Simulation summary

Cu2Te (P-3m1) / r2SCAN / ρ: 7.19 g cm⁻³ / signed distance to the hull of all other phases (positive above): 28 meV per atom / energy of cohesion: 3.40 eV per atom / electronic density of states at the Fermi level N(EF): 0.13 per eV per atom [experiment: Cu2Te (phase not stated): density 7.27 g/cm³, cohesive energy 3.18 eV per atom (heats of formation)]
orthorhombic arsenic pentoxide / r2SCAN+rVV10 / ρ: 4.52 g cm⁻³ / signed distance to the hull of all other phases (positive above): -155 meV per atom / energy of cohesion: 4.17 eV per atom [experiment: cohesive energy 4.32 eV per atom; As2O5 (amorphous): density 4.32 g/cm³ (298 K)]
AlTi5Sb3 (P63/mcm) / r2SCAN / ρ: 6.51 g cm⁻³ / signed distance to the hull of all other phases (positive above): 0 meV per atom / energy of cohesion: 4.41 eV per atom / electronic density of states at the Fermi level N(EF): 0.59 per eV per atom
Ta4TiSi2Sb (I4/mcm) / r2SCAN / ρ: 11.88 g cm⁻³ / signed distance to the hull of all other phases (positive above): 60 meV per atom / energy of cohesion: 6.59 eV per atom / electronic density of states at the Fermi level N(EF): 0.42 per eV per atom
Bi2Si4O11 (P42/m) / r2SCAN / ρ: 4.16 g cm⁻³ / signed distance to the hull of all other phases (positive above): 72 meV per atom / energy of cohesion: 5.68 eV per atom
Nb2Co2AlSb (P-4m2) / r2SCAN / ρ: 7.59 g cm⁻³ / signed distance to the hull of all other phases (positive above): 60 meV per atom / energy of cohesion: 5.09 eV per atom
Cu2HgZn5Al2Te10 (C2) / r2SCAN+rVV10 / ρ: 5.81 g cm⁻³ / signed distance to the hull of all other phases (positive above): 3 meV per atom / energy of cohesion: 2.92 eV per atom
V3CdMg4F16 (Imm2) / r2SCAN+U / ρ: 3.83 g cm⁻³ / signed distance to the hull of all other phases (positive above): 25 meV per atom
HoTlTe2 (R-3m) / r2SCAN+rVV10 / ρ: 7.70 g cm⁻³ / signed distance to the hull of all other phases (positive above): -52 meV per atom [experiment: density 7.48 g/cm³ (α-NaFeO2 type, X-ray density)]
Sn4SbTe2 (R3m) / r2SCAN / ρ: 5.93 g cm⁻³ / signed distance to the hull of all other phases (positive above): 28 meV per atom / energy of cohesion: 3.00 eV per atom / electronic density of states at the Fermi level N(EF): 0.08 per eV per atom
Mg2Tm (I4/mmm) / r2SCAN / ρ: 4.80 g cm⁻³ / electronic density of states at the Fermi level N(EF): 0.661 per eV per atom
KLi2Zr3Rh2Pt2Bi3Te2 (P-4m2) / r2SCAN+rVV10 / ρ: 8.62 g cm⁻³ / signed distance to the hull of all other phases (positive above): 141 meV per atom / energy of cohesion: 4.74 eV per atom
Nd2Si2O7 (neodymium disilicate) (P-1) / HSE06 / ρ: 5.42 g cm⁻³ / signed distance to the hull of all other phases (positive above): -23 meV per atom [experiment: Nd2Si2O7 (type A (tetragonal), P41): density 5.44 g/cm³ (X-ray cell)]
Rh3SrO6 (P21/m) / PBEsol / ρ: 5.97 g cm⁻³ / signed distance to the hull of all other phases (positive above): 36 meV per atom / electronic density of states at the Fermi level N(EF): 0.47 per eV per atom
Yb7K2 (P-3m1) / r2SCAN+rVV10 / ρ: 5.99 g cm⁻³ / energy of cohesion: 1.84 eV per atom / electronic density of states at the Fermi level N(EF): 0.959 per eV per atom
K2NbSbO6 (Fm-3m) / r2SCAN / ρ: 5.13 g cm⁻³ / signed distance to the hull of all other phases (positive above): 12 meV per atom / energy of cohesion: 5.04 eV per atom
AlGaSeS2 (P-3m1) / r2SCAN+rVV10 / ρ: 3.78 g cm⁻³ / signed distance to the hull of all other phases (positive above): 44 meV per atom / energy of cohesion: 4.07 eV per atom
Mo7CoK16O32 (Pm) / r2SCAN+U / ρ: 3.02 g cm⁻³ / signed distance to the hull of all other phases (positive above): 37 meV per atom
Al2Be15Si15P32 (P-4) / LAK / ρ: 2.42 g cm⁻³ / signed distance to the hull of all other phases (positive above): 14 meV per atom
Na2Dy8Ge6O24(O2) (P-3) / r2SCAN / ρ: 6.84 g cm⁻³ / signed distance to the hull of all other phases (positive above): 67 meV per atom
delafossite silver cobalt oxide (R-3m) / r2SCAN+U / ρ: 7.57 g cm⁻³ / signed distance to the hull of all other phases (positive above): -84 meV per atom
TaCuS3 (P-1) / r2SCAN / ρ: 5.88 g cm⁻³ / signed distance to the hull of all other phases (positive above): 53 meV per atom / energy of cohesion: 5.01 eV per atom
Ba2GeSiN4 (Cmc21) / r2SCAN / ρ: 5.64 g cm⁻³ / signed distance to the hull of all other phases (positive above): 10 meV per atom / energy of cohesion: 4.99 eV per atom
Sc2YSrSi2S2 (Pmmn) / r2SCAN / ρ: 3.82 g cm⁻³ / signed distance to the hull of all other phases (positive above): 61 meV per atom / energy of cohesion: 5.22 eV per atom / electronic density of states at the Fermi level N(EF): 0.36 per eV per atom
W3Ho2O12 (R-3c) / r2SCAN / ρ: 4.84 g cm⁻³ / signed distance to the hull of all other phases (positive above): 19 meV per atom [experiment: W3Ho2O12 (C2/c): density 7800 kg/m³]
SnCd30Se22S10 (Cm) / r2SCAN+rVV10 / ρ: 5.35 g cm⁻³ / signed distance to the hull of all other phases (positive above): 23 meV per atom / energy of cohesion: 2.83 eV per atom
Cr4AlAgTe8 (F-43m) / PBEsol / ρ: 6.26 g cm⁻³
TaY4N5 (I4) / r2SCAN+rVV10 / ρ: 7.42 g cm⁻³ / signed distance to the hull of all other phases (positive above): 61 meV per atom / energy of cohesion: 6.82 eV per atom / electronic density of states at the Fermi level N(EF): 0.22 per eV per atom
Cu3Ni9Ge4Si2 (P-62m) / r2SCAN / ρ: 8.50 g cm⁻³ / signed distance to the hull of all other phases (positive above): 62 meV per atom / energy of cohesion: 4.61 eV per atom / electronic density of states at the Fermi level N(EF): 0.26 per eV per atom
Zr5CN4 (P63/mmc) / r2SCAN / ρ: 7.07 g cm⁻³ / signed distance to the hull of all other phases (positive above): 49 meV per atom / energy of cohesion: 7.25 eV per atom / electronic density of states at the Fermi level N(EF): 0.22 per eV per atom
Ga3IrRu3Si2 (I4mm) / r2SCAN / ρ: 10.48 g cm⁻³ / signed distance to the hull of all other phases (positive above): 83 meV per atom / energy of cohesion: 5.36 eV per atom / electronic density of states at the Fermi level N(EF): 0.25 per eV per atom
PtZnO3 (R-3) / r2SCAN / ρ: 9.44 g cm⁻³ / signed distance to the hull of all other phases (positive above): 40 meV per atom / energy of cohesion: 4.15 eV per atom